At the mBEEF level, Y substituting for W in D019 WIr3 (P63/mmc) (25% Y) shows an average DOS within approximately ±0.4 eV of the Fermi level of 0.439 states/eV per atom. At the PBEsol level, Ga on the Cr site (Ga_Cr) (4-fold site) in chromium carbide Cr23C6 (Fm-3m, No. 225) (1/23 substitution) shows an average DOS within approximately ±0.4 eV of the Fermi level of 0.885 states/eV per atom. At the HSE06 level, neutral B at an interstitial site (B_i) in aluminum germanide Al5Ge (Cmmm, No. 65) (calculated in a cell of 36 atoms) shows an average DOS within approximately ±0.4 eV of the Fermi level of 0.334 states/eV per atom. At the HSE06 level, Sc substituting for Y (17-fold site) in Y3Ag3Ga8 (C2/m) (1 in 6) shows an average DOS within approximately ±0.4 eV of the Fermi level of 0.234 states/eV per atom. According to r2SCAN, Hg on the Al site (Hg_Al) (3-fold site) in Sr-Al-Sn compound Sr5Al5Sn (P-6m2, No. 187) (1/20 substitution) has an average DOS within approximately ±0.4 eV of the Fermi level of 0.371 states/eV per atom. At the HSE06 level, Y on the Ba site (Y_Ba) (14-fold site) in Ba-Ga-Sn compound Ba5Ga5Sn (P-6m2, No. 187) (1/15 substitution) shows an average DOS within approximately ±0.4 eV of the Fermi level of 0.304 states/eV per atom. At the HSE06 level, Br on the C site (Br_C) in rock-salt CZr (Fm-3m, No. 225) (1/16 substitution) shows an average DOS within approximately ±0.4 eV of the Fermi level of 0.177 states/eV per atom. At the BEEF-vdW level, the Ti-Mn-Al compound TiMnAl2 (P4/mmm, No. 123) shows an average DOS within approximately ±0.4 eV of the Fermi level of 0.742 states/eV per atom, a spin polarization ratio near the Fermi energy of -19.02 % and a maximum local spin moment of 2.318 Bohr magnetons.